First-principles data

Compound  Space group  Functional  Result
AlGa2B3N3As3  P-62m, hexagonal  MACE-MPA-0+D3(BJ) (machine-learned potential)  frequency of the highest optical mode at Γ in the computed cell 776.4 cm-1
ordered In0.5Ga0.5N  P-4m2, tetragonal  GFN1-xTB (tight binding)  frequency of the highest optical mode at Γ in the computed cell 444.4 cm-1; energy of mixing ΔE_mix (reference states: GaN and InN, both in space group F-43m) -63.43 meV atom⁻¹